{"formula": "α-cristobalite SiO2(101) with 4.9 single silanols per nm²", "case": "band of the scissor of OH2 bonded to Y (one mode per cell) at the reacting site after the step Y-O-H* + HfCl4 → Y-O-HfCl3* + HCl (earlier: YCp3 binds at O-H and loses Cp as CpH, then H2O replaces the grafted group's Cp with OH, releasing CpH (twice)), 1.6 nm² cell", "xc": "PBEsol", "remark": "not checked against measurements; another conformer than in r2SCAN+rVV10; one OH had gained or lost an atom beforehand, which the equation doesn't show; the product may have lower forms; rough, from few k-points", "infrared intensity (per cell, summed over both in-plane directions) [km/mol]": 78}